Calculated properties

formula	symmetry	system	theory	remark	result
gaseous Rh(iPr-amd)(C2H4)	-	name: (N,N'-diisopropylacetamidinato)(ethylene)rhodium	binary-encounter-Bethe (BEB) theory on Hartree-Fock orbitals with an ωB97M-V threshold	not checked against measurements	total electron-impact ionization cross section at 50 eV 33.5 Å²; total electron-impact ionization cross section at 70 eV 35.8 Å²; total electron-impact ionization cross section at 100 eV 35.1 Å²; total electron-impact ionization cross section at 200 eV 28.2 Å²; total electron-impact ionization cross section at 500 eV 16.7 Å²; total electron-impact ionization cross section at 1000 eV 10.2 Å²
RuAl intermetallic	Pm-3m	Re randomly substituted for Al, 6% of Al sites, equivalent to 2.8 per 100 total lattice sites, no thermal vibrations, isotropic average	PBEsol + Kubo-Greenwood	-	residual resistivity 16.9 μΩ cm; residual resistivity per defect concentration 6.0 μΩ cm per % of sites